Computed values

## orthorhombic Zr3CTe (space group Cmcm)
DFT-r2SCAN results
bandwidth of hyperbolic dispersion: 0.00 eV
average interband ε₂ between 800 and 2500 nm: 42

## trigonal AgZn7Al4 (space group P-3m1)
DFT-r2SCAN results
bandwidth of hyperbolic dispersion: 0.00 eV
average interband ε₂ between 800 and 2500 nm: 95

## tetragonal Mg5ZnGa (space group P4/mmm)
DFT-r2SCAN results
bandwidth of hyperbolic dispersion: 0.00 eV
average interband ε₂ between 800 and 2500 nm: 39

## tetragonal BaCaIr2N2 (space group P-4m2)
DFT-r2SCAN results
bandwidth of hyperbolic dispersion: 0.65 eV
average interband ε₂ between 800 and 2500 nm: 16

## monoclinic Ca3Ni4Al7 (space group C2/m)
DFT-r2SCAN results
bandwidth of hyperbolic dispersion: 0.00 eV
average interband ε₂ between 800 and 2500 nm: 47

## tetragonal La2RhCu3Ge4 (space group P-4m2)
DFT-r2SCAN results
bandwidth of hyperbolic dispersion: 0.00 eV
average interband ε₂ between 800 and 2500 nm: 33

## orthorhombic Sc3Mg2Pd3 (space group Immm)
DFT-r2SCAN results
bandwidth of hyperbolic dispersion: 0.00 eV
average interband ε₂ between 800 and 2500 nm: 34

## tetragonal Mg6PdGa (space group I4/mmm)
DFT-r2SCAN results
bandwidth of hyperbolic dispersion: 0.00 eV
average interband ε₂ between 800 and 2500 nm: 57

## orthorhombic Sc2MgIr3 (space group Cmmm)
DFT-r2SCAN results
bandwidth of hyperbolic dispersion: 0.00 eV
average interband ε₂ between 800 and 2500 nm: 22

## hexagonal Ca2Pd7Al12 (space group P-6)
DFT-r2SCAN results
bandwidth of hyperbolic dispersion: 0.00 eV
average interband ε₂ between 800 and 2500 nm: 38

## YAu4Zn3 (space group R-3m)
DFT-r2SCAN results
bandwidth of hyperbolic dispersion: 0.00 eV
average interband ε₂ between 800 and 2500 nm: 41

## hexagonal BaPd3Pt2 (space group P6/mmm)
DFT-r2SCAN results
bandwidth of hyperbolic dispersion: 0.00 eV
average interband ε₂ between 800 and 2500 nm: 37

## Y3Cu4In7 (space group C2/m)
DFT-r2SCAN results
bandwidth of hyperbolic dispersion: 0.00 eV
average interband ε₂ between 800 and 2500 nm: 45

## tetragonal CaZrIr (space group P4/nmm)
DFT-r2SCAN results
bandwidth of hyperbolic dispersion: 0.00 eV
average interband ε₂ between 800 and 2500 nm: 18

## tetragonal SrYRu2Si2 (space group P4mm)
DFT-r2SCAN results
bandwidth of hyperbolic dispersion: 0.00 eV
average interband ε₂ between 800 and 2500 nm: 22

## orthorhombic Ca4Ni4Si3 (space group Cmcm)
DFT-r2SCAN results
bandwidth of hyperbolic dispersion: 0.60 eV
average interband ε₂ between 800 and 2500 nm: 20

## tetragonal Mg4Ag (space group I4/mmm)
DFT-r2SCAN results
bandwidth of hyperbolic dispersion: 0.00 eV
average interband ε₂ between 800 and 2500 nm: 54

## hexagonal SrMg3Ag2 (space group P6/mmm)
DFT-r2SCAN results
bandwidth of hyperbolic dispersion: 0.00 eV
average interband ε₂ between 800 and 2500 nm: 37

## Ti2W (space group P-3m1)
DFT-r2SCAN results
bandwidth of hyperbolic dispersion: 0.00 eV
average interband ε₂ between 800 and 2500 nm: 53

## tetragonal Ca2RhPtN (space group P4/mmm)
DFT-r2SCAN results
bandwidth of hyperbolic dispersion: 0.00 eV
average interband ε₂ between 800 and 2500 nm: 29

## hexagonal YMgPd (space group P-62m)
DFT-r2SCAN results
bandwidth of hyperbolic dispersion: 0.00 eV
average interband ε₂ between 800 and 2500 nm: 42

## Y6PtAg5 (space group Cmmm)
DFT-r2SCAN results
bandwidth of hyperbolic dispersion: 0.00 eV
average interband ε₂ between 800 and 2500 nm: 28

## rhombohedral Zr5P2S4 (space group R-3m)
r²SCAN+rVV10 results
bandwidth of hyperbolic dispersion: 0.00 eV
average interband ε₂ between 800 and 2500 nm: 30

## tetragonal FeRhPd2 (space group P4mm)
DFT-r2SCAN results
bandwidth of hyperbolic dispersion: 0.00 eV
average interband ε₂ between 800 and 2500 nm: 49

## hexagonal Mg3In5Ga3 (space group P-62m)
DFT-r2SCAN results
bandwidth of hyperbolic dispersion: 0.00 eV
average interband ε₂ between 800 and 2500 nm: 74

## ZnGa9Al2 (space group P4/mmm)
DFT-r2SCAN results
bandwidth of hyperbolic dispersion: 0.00 eV
average interband ε₂ between 800 and 2500 nm: 55

## rhombohedral ThNi2Zn (space group R-3m)
DFT-r2SCAN results
bandwidth of hyperbolic dispersion: 0.00 eV
average interband ε₂ between 800 and 2500 nm: 38

## Hf2AsS2 (space group R-3m)
r²SCAN+rVV10 results
bandwidth of hyperbolic dispersion: 0.56 eV
average interband ε₂ between 800 and 2500 nm: 7.8

## orthorhombic BaIrGe2 (space group Cmcm)
DFT-r2SCAN results
bandwidth of hyperbolic dispersion: 0.00 eV
average interband ε₂ between 800 and 2500 nm: 28

## orthorhombic PdPt3In (space group Pnma)
DFT-r2SCAN results
bandwidth of hyperbolic dispersion: 0.00 eV
average interband ε₂ between 800 and 2500 nm: 59

## orthorhombic Mg2RhZn (space group Cmcm)
DFT-r2SCAN results
bandwidth of hyperbolic dispersion: 0.00 eV
average interband ε₂ between 800 and 2500 nm: 30

## monoclinic Ca5Zn4 (space group C2/m)
DFT-r2SCAN results
bandwidth of hyperbolic dispersion: 0.00 eV
average interband ε₂ between 800 and 2500 nm: 36